MoPd4Ag (space group Pmmm)
functional: EAM (force field)
mean atomic volume: 16 A^3/atom

CrPt6Sn (space group P4/mmm)
functional: DFT (r2SCAN)
net spin moment: 0.4 μB/atom

Ag5Al4 (space group Immm, #71)
functional: LAK
mean density of states in a window of roughly ±0.2 eV centred on EF: 0.325 states/eV per atom

Pt3Ni4 (space group C2/m, #12)
functional: mBEEF
remark: doubtful: it includes the strain energy of another functional's geometry
ΔEf: -0.1 eV/atom

K2TlPO4 (space group Imm2, #44), ε_biax = +1.5% in the (001) plane
functional: hybrid DFT (HSE06)
lattice parameter a: 5.801 Å
lattice parameter b: 8.307 Å
c lattice constant: 6.010 Å
ρ_calc: 4.330 g/cm^3
mean NN distance: 1.927 Å
shortest bond length from O to its first coordination sphere: 1.536 Å

SnH8 (space group I-4m2, #119), under 1 GPa
functional: mTASK
hole effective mass (harmonic mean over directions): 2.227 mₑ

LiZn2SbSe4 (space group I-42m, #121)
functional: MACE-MPA-0 (machine-learned potential)
frequency of the lowest Γ-point optical mode (negative values denote imaginary frequencies): 48.62 cm-1

MgPd5Al4 (space group P4/mmm, #123), ε_biax = -2% in the (100) plane
functional: OFR2
mean atomic volume: 14 A^3/atom

bcc Nb, ε_biax = -1.6% in the (110) plane
functional: DFT (r2SCAN)
589 nm reflectivity: 54.98 %
absorption index k at 589 nm: 3.256
real part of the complex refractive index at 193 nm: 0.857
absorption index k at 193 nm: 3.031
observed: unstrained Nb (Im-3m): refractive index = 2.83 (at 632.8 nm)

Ta8V (space group I4/mmm, #139)
functional: PET-OMat-S (machine-learned potential)
mean atomic volume: 18 A^3/atom

Hf2SiPTe2 (space group P-4m2, #115)
functional: HSEsol
mean density of states in a window of roughly ±0.2 eV centred on EF: 0.192 states/eV per atom

CH8N4O4S (space group P-1, #2), under 2 GPa
functional: rVV10
mean atomic volume: 8 A^3/atom